Simulation summary

crystal	symmetry	system	method	electron band mass [mₑ]
Zr₃Sr₂BaO₉	#123	-	optB88-vdW	0.49
hexagonal boron nitride	-	under biaxial strain of +1% in the (0001) plane	GLLB-SC	0.67